First-principles data

Compound & Symmetry & Functional & Magnetic moment [μB/atom] \\
\hline
HgGa$_{6}$GeAs$_{8}$ & No. 216 & r²SCAN & 0.00 \\
CuHg2AlS4 & I-4 & r²SCAN & 0.00 \\
TiMn8Ir5 & Cmmm & r²SCAN & 0.00 \\
YMn3O5 & P63/mmc & r²SCAN & 0.00 \\
CoMnSe3 & Pmn21 & r2SCAN+rVV10 & 0.45 \\
CsNa2YBi2 & Pmmn & r²SCAN & 0.00 \\
SrMnWO6 & P21/c & r2SCAN+U & 0.00 \\
gallium aluminum nitride (Ga$_{3}$AlN$_{4}$) & No. 121 & HSE06 & 0.00 \\